Compound & Symmetry & System & Method & Remark & Result \\
\hline
HfO2 & Pca21 & C on O's site next to Ta on Hf's site, charge 0, spin 1/2, on the O site with 3 Hf at a mean 2.10 Å, about C1 symmetry, nucleus: O with 3 Hf at 2.04 to 2.14 Å, 2.73 Å from the atom with the most spin & PBEsol on HSE06 geometries & this charge is never the stable one; the electron may be partly the host's own & isotropic ¹⁷O hyperfine coupling a -13.8 MHz; axial ¹⁷O hyperfine coupling b (A∥ = a + 2b) -6.67 MHz; quadrupole coupling eQVzz/h of ¹⁷O 1.54 MHz; net spin on the atom (in its Voronoi cell) 0.045 electrons \\
La-doped polar orthorhombic ZrO$_{2}$ (Pca2₁) with La on 6.25% of cation sites and charge-compensating vacancies on 1.56% of O sites & - & epitaxially strained to the (001) plane of the polar phase at -2% biaxial strain, in its own lowest-energy orientation, single Zr$_{30}$La$_{2}$O$_{63}$ SQS & r²SCAN+rVV10 & - & mean Bader charge of La 2.14 e; mean Bader charge of Zr 2.68 e; mean Bader charge of O -1.34 e \\
zincblende gallium arsenide & - & complex formed by a substitutional Si impurity at the As site and a substitutional Si impurity at the Ga site, ground-state configuration in each charge state & HSE06 hybrid DFT & - & lowest principal value of the elastic dipole (positive if it expands the crystal) (charge 0) -2.6 eV; middle principal value of the elastic dipole (positive if it expands the crystal) (charge 0) -2.3 eV; highest principal value of the elastic dipole (positive if it expands the crystal) (charge 0) -2.3 eV \\
solid Ag4(C10H17N2)4 (C10H17N2 has SMILES CC1(C)CC2CC(C)(C)[N-]C2=N1) & - & molecular crystal, space group Fddd, 2 formula units per primitive cell, an ordered model of a disordered crystal & rev-vdW-DF2 & this method missed its lab check on differences between like compounds; melting and decomposition are ignored; this method overstates metal-organics' vapor pressures, on average over tenfold; this functional's sublimation energies depend on the pseudopotentials & log10 of the vapor pressure in Pa (25 °C) -17.0; log10 of the vapor pressure in Pa (275 °C) 0.2; log10 of the vapor pressure in Pa (325 °C) 1.9; log10 of the vapor pressure in Pa (375 °C) 3.4; sublimation temperature at a vapor pressure of 1 Torr 604 K \\
freestanding monolayer h-BN & - & one impact of a neutral 25 eV Ne atom, incident along the normal, on a line that passes 0.71 Å from B at the top and 0.73 Å from N at the top, slab at 0 K, at the moment of the greatest force on the projectile & r2SCAN meta-GGA & not checked against measurements; one trajectory, not a mean & potential energy (relative to the slab at rest and the projectile far away) 12.73 eV \\
sapphire (alumina) & - & Pt interstitial, net magnetization 1 μB (q = +1), 0 μB (q = 0) & HSE06 + one-dimensional multiphonon theory & one vibration describes it poorly; such values missed their lab check badly, and real capture can be far faster & direct multiphonon capture cross-section at 300 K (hole capture at charge 0) 1e-23 cm²; direct multiphonon capture cross-section at 150 K (hole capture at charge 0) 7.8e-24 cm²; direct multiphonon capture cross-section at 450 K (hole capture at charge 0) 2.3e-23 cm²; direct multiphonon capture coefficient at 300 K (hole capture at charge 0) 8e-17 cm³/s; activation energy of the capture cross-section near 300 K (hole capture at charge 0) 0.03 eV \\
aqueous cleavage of the Si-Si bond of SiH(OSiH3)2-SiH3 (a cluster model of silicon's native oxide) by HF2⁻ with NH4⁺ & - & 1 M pre-complexed etchant, +3 explicit H2O, associative route, alternative to the lowest route found & ωB97M-V/SMD//B3LYP-D4 & this method missed its lab check & Gibbs energy barrier at 25 °C (largest rise from the reactants or any minimum reached first) 79.9 kJ/mol \\
hydroxylated wurtzite ZnO(10-10), with 3.0 terminal OH, 3.0 bridging OH and 3.0 H2O per nm² & - & Cl atom (in ClH2Si; bonded to Si) of the adsorbed product of the step O-H* + SiH2Cl2 → O-SiH2Cl* + HCl, coverage 0.75 per nm² & PBEsol ΔSCF on r²SCAN+rVV10 geometries & its lab check passed, but had no case like this; the product may have lower forms & core-level Cl 2p3/2 binding energy (from the vacuum level of the adsorbate-free surface, calibrated to one measured line) 204.40 eV \\
single O vacancy near where HfO$_{2}$ meets the In-terminated (001) face of InP & - & 2.1 Å into the amorphous HfO2 from interface 1, the upper cation-terminated (001) face of InP against HfO2, at a site bonded to 3 Hf & HSE06 hybrid DFT & one site in one model; one charge is only metastable; includes a wider rearrangement of the stack; the carrier is trapped on other atoms nearby; not converged with the cell's size; a lower structure may be missing; this method missed its lab check & transition level above valence band of InP (+2/0) 2.43 eV; transition level below conduction band of InP (+2/0) -1.11 eV; transition level above valence band of amorphous HfO2 (+2/0) 4.15 eV; transition level below conduction band of amorphous HfO2 (+2/0) 1.41 eV \\
amorphous InGaZnO$_{4}$ (a-InGaZnO$_{4}$) & - & O atom (bonded to 2 Ga and 1 Zn; 2.40 Å from the defect) at an O vacancy holding one H (charge -1; as H on metal; the missing O was bonded to 1 In, 1 Ga and 1 Zn; nearest metals Ga at 1.7 Å, Zn at 1.7 Å, In at 2.4 Å, Ga at 2.6 Å and In at 2.9 Å) & LAK on r²SCAN geometries & such values missed their lab check; a learned potential made the glass; it may ionize in a larger cell; metals trap two of the electrons, and in HSE06 such forms are almost never as stable as charge +1 & quadrupole coupling C_Q of ¹⁷O 4.85 MHz \\
amorphous GaZnO_x (Ga/Zn = 1/5) & - & Zn atom (bonded to 3 O; 2.81 Å from the defect) at an O vacancy holding two H (charge 0; as two H on metals; the missing O was bonded to 1 Ga and 3 Zn; nearest metals Zn at 1.6 Å, Ga at 2.0 Å, Zn at 2.2 Å, Zn at 2.3 Å and Ga at 3.3 Å) & HSE06 on r²SCAN geometries & such values missed their lab check; a learned potential made the glass & quadrupole coupling C_Q of ⁶⁷Zn 59.1 MHz \\
HCOOH* → HCO* + OH* on C$_{2}$H$_{5}$-precovered Ru(0001) (4.9 C$_{2}$H$_{5}$/nm²) & - & surface cell area 1.02 nm² & harmonic transition-state theory on optB88-vdW//rev-vdW-DF2 & the same calculation in rev-vdW-DF2 missed its lab check on clean surfaces' barriers; the layer has a lower arrangement that the search missed; the search may have missed a lower arrangement of the layer; any barrier to entering the layer is left out & log10 of the reaction probability per collision from the gas (300 °C, if the layer doesn't block it) -0.6 \\
homogeneous gas reaction WO$_{2}$Cl$_{2}$ + HCOOH → WO(HCOO)(OH)Cl$_{2}$ (addition route) & - & - & transition-state theory with Eckart tunneling on PW6B95-D3(BJ)//ωB97X-D3(BJ) & not checked against measurements; part of the path wasn't followed, so the barrier may be higher; overstated, as the saddle lies below the reactants; may be far slower at low pressure & log10 of the rate constant in cm³ molecule⁻¹ s⁻¹ (100 °C, high-pressure limit) -11.6; log10 of the rate constant in cm³ molecule⁻¹ s⁻¹ (200 °C, high-pressure limit) -12.4; log10 of the rate constant in cm³ molecule⁻¹ s⁻¹ (300 °C, high-pressure limit) -12.9; log10 of the rate constant in cm³ molecule⁻¹ s⁻¹ (400 °C, high-pressure limit) -13.2 \\
Si on C's site near the interface of Al2O3 on 4H-SiC(0001) & - & 3.2 Å into the 4H-SiC from interface 2, the C face, (000-1), of 4H-SiC against Al2O3, at a site bonded to 4 Si & HSE06 hybrid DFT & one site in one model; this method missed its lab check & isotropic Si-29 hyperfine coupling of the atom with the most spin (charge state +1) -5.3 MHz \\
β-Si3N4(0001) with 6.0 NH2 and 6.0 NH per nm² & - & Si atom (in a molecule with no bond to the surface; bonded to 3 O and C) of intact adsorbed Si(nPr)(OMe)3, coverage 0.67 per nm² & HSE06 ΔSCF on r²SCAN+rVV10 geometries & its lab check passed, but had no case like this & core-level Si 2p3/2 binding energy (from the vacuum level of the adsorbate-free surface, calibrated to one measured line) 106.68 eV; core-level Si 2p3/2 binding-energy shift (relative to the substrate's own line) 2.00 eV \\
CH$_{3}$CH$_{2}$I* → CH$_{2}$CH$_{2}$I* + H* on Rh(111) already carrying 3.0 × 10¹⁴ PF$_{3}$/cm² & - & surface cell area 1.01 nm² & r²SCAN+rVV10//rev-vdW-DF2 & the same calculation in rev-vdW-DF2 missed its lab check on clean surfaces' barriers; the slab's lower magnetic state isn't used; further bonds break past the saddle & activation barrier from the adsorbed reactant 0.84 eV; energy of the transition state less that on the clean surface, both relative to the gas 0.55 eV \\
adsorbed CH$_{2}$NH → adsorbed CHNH + adsorbed H on θ-CuAl$_{2}$(101) with Al/Cu termination & - & - & rev-vdW-DF2 & this method missed its lab check & activation barrier from the adsorbed reactant 1.15 eV; energy of the transition state relative to the gas-phase reactant -0.51 eV \\
free-standing Hf$_{0.5}$Zr$_{0.5}$O$_{2}$ slab (parent phase: antipolar orthorhombic Pbca, orientation: (011), cation layers: 8) & - & cations ordered in alternating Hf and Zr planes, 6 H$_{2}$O added to each face of the 73 Å² surface cell, Miller indices for a 10.0 × 5.2 × 5.1 Å cell & r²SCAN+rVV10 & the same calculation in HSE06 missed its lab check; some molecules are loosely bound and turn easily; sensitive to the arrangement of H; the k-mesh can miss a band edge & ionisation energy (from the bulk band edge, face with the higher vacuum level) 6.13 eV; ionisation energy (from the bulk band edge, face with the lower vacuum level) 6.01 eV \\
Ga vacancy near the GaN(0001)/Al$_{2}$O$_{3}$ interface & - & Al$_{2}$O$_{3}$/GaN interface 1, gallium-polar (0001) orientation of the GaN, 0.8 Å into the GaN & HISS & one site in one model; includes a wider rearrangement of the stack; the same calculation in HSE06 missed its lab check & transition level above valence band of GaN (-2/-3) 2.72 eV \\
Ge atom inserted into amorphous SiBCN containing 8% H & - & q = 0, ensemble mean over amorphous models, lowest-energy site in each & r2SCAN meta-GGA & not checked against measurements; the glass is a bond-switching model; the guest binds to a flaw of the glass in some cells; the glass settled further in some cells & solution energy (against bulk Ge) -0.29 eV; solution energy (against a free Ge atom) -4.17 eV \\
the reaction SiH2CH3* → CH3* + SiH2* on Si/Ti-terminated Ti5Si3(0001) & - & - & rev-vdW-DF2 & the program warned about an electronic state & C-Si distance in the transition state (breaking bond) 3.47 Å; magnitude of the transition state's imaginary frequency (rigid slab) 34 cm-1; net Bader charge on the adsorbate in the transition state -1.07 e; zero-point correction to the forward barrier -0.10 eV \\
ordered Mg$_{0.125}$Zn$_{0.875}$Se & F-43m & substitutional Sn impurity at the Zn site, chemically ordered alloy, 4b site, 4 Se neighbors, mean bond length 2.47 Å & r²SCAN with HSE06 band edges & - & zero phonon line (electron capture at charge +2) 1.40 eV; relaxation energy (electron capture at charge +2) 0.57 eV; mean phonon energy (electron capture at charge +2) 23 meV; lower bound on the Huang Rhys factor (electron capture at charge +2) 24.7; classical barrier to nonradiative capture (electron capture at charge +2) 0.30 eV; emission width at 300 K (electron capture at charge +2) 0.42 eV \\
gas-phase silylation reaction MoOCl$_{3}$ + SiH$_{2}$Cl$_{2}$ → MoO(SiHCl$_{2}$)Cl$_{2}$ + HCl & - & - & ωB97X-D3(BJ) & - & Mo-Si distance (new bond in the first product) 2.48 Å; Mo-Si Mayer bond order (new bond in the first product) 0.96; Hirshfeld charge on the Mo in the first product 0.63 e; H-Cl distance (new bond in the second product) 1.28 Å; H-Cl Mayer bond order (new bond in the second product) 0.99 \\
subsurface interstitial N in stepped Ir(211) & - & least strongly bound atom of the N adlayer (9.6 nm⁻², 7 per cell), lowest-energy site at a depth of 2.15 to 4.3 Å, other adatoms remaining on the surface & RPBE on rescaled rev-vdW-DF2 geometries & the same calculation in rev-vdW-DF2 missed its lab check on pure metals; reference state: metastable, as a structure with two adatoms bonded lies lower & energy relative to N on the surface 1.45 eV \\
Rh interstitial in a-TeO$_{2}$ & - & charge q = +1, average of all cells & r2SCAN meta-GGA & a learned potential made the glass & Bader charge of Rh (at the start of migration) 0.78 e; net spin moment (at the start of migration) 0.0 μB; distance from Rh to its nearest atom (at the start of migration) 2.00 Å; strain energy of the glass (at the start of migration) 3.50 eV \\
first transition state in the aqueous cleavage of the Si-N bond of Si(OSiH3)2(NH2)-NHSiH3 (a cluster model of silicon oxynitride) by H2F3⁻ & - & 3 further explicit waters, etchant at 1 mol/L, associative path; at this point: Si-F forms & ωB97M-V/SMD//B3LYP-D4 & - & Si-N Wiberg bond order (bond to the leaving group) 0.84; intrinsic atomic orbital charge on the central Si 1.86 e; intrinsic atomic orbital charge on the leaving N -1.18 e; Si-F Wiberg bond order (forming bond) 0.12 \\
clean RuAl(110) surface & - & ordered monolayer of the alcohol C10H5F17O (R-OH → RO* + ½ H2, R = 1H,1H,2H,2H-perfluorodecyl) & optB88-vdW on rev-vdW-DF2 geometries & not checked against measurements; r2SCAN+rVV10's magnetism here may be an artefact; a small difference, which magnifies errors & reaction energy per added molecule (on going from 2.28 to 2.66 per nm², negative if favourable) -2.4 eV; reaction energy per added molecule (on going from 2.66 to 3.19 per nm², negative if favourable) -2.6 eV \\
gaseous Co(CO)2(NO) & - & name: dicarbonyl(nitrosyl)cobalt & binary-encounter-Bethe (BEB) theory on G0W0 levels//ωB97X-D3(BJ) & not checked against measurements; spin-contaminated & electron-impact ionization rate coefficient (Maxwellian electrons, kT = 2 eV) 4.2e-16 m³/s; electron-impact ionization rate coefficient (Maxwellian electrons, kT = 3 eV) 2.7e-15 m³/s; electron-impact ionization rate coefficient (Maxwellian electrons, kT = 5 eV) 1.5e-14 m³/s; electron-impact ionization rate coefficient (Maxwellian electrons, kT = 10 eV) 7.8e-14 m³/s \\
cubic scandium oxide & - & complex formed by the H interstitial and the H interstitial, charge 0, C1 symmetry, local vibrational mode: the highest of 4, mainly a stretch of H-H & HSE06 at r²SCAN's lattice & the structure may be metastable in r2SCAN & harmonic wavenumber 4332 cm-1 \\
an extra Mo atom in amorphous Na2Si2O5 & - & charge +2, Fermi level at mid-gap, mean over cells' lowest sites & PBEsol on r²SCAN geometries & not checked against measurements; a learned potential made the glass & solution energy (against bulk Mo) 3.05 eV; solution energy (against a free Mo atom) -4.07 eV \\
α-cristobalite SiO2(101) with 4.9 single silanols per nm² & - & reaction O-Si(OEt)3* + H2O2 → O-Si(OEt)2(OOH)* + EtOH (co-reactant's ligand exchange; following O-H* + Si(OEt)4 → O-Si(OEt)3* + EtOH; the grafted Si is bonded to one O of the surface), 1.63 nm² cell & transition-state theory on r²SCAN+rVV10 & this method missed its lab check on barriers; a lower path may exist & log10 of the rate constant of crossing the barrier in s⁻¹ (from the adsorbed state, 300 °C) 2.3; log10 of the rate constant of crossing the barrier in s⁻¹ (from the adsorbed state, 400 °C) 3.8 \\
single Ta impurity on a subsurface Co site 1.9 Å deep in ferromagnetic Co(0001) & - & - & r²SCAN+rVV10 on rescaled rev-vdW-DF2 geometries & the same calculation in rev-vdW-DF2 missed its lab check on pure metals & substitution energy (Ta taken from solid Ta, Co returned to ferromagnetic solid Co) 0.47 eV; segregation energy (from the like site 4.0 Å deep, negative if this site is favored) -0.05 eV \\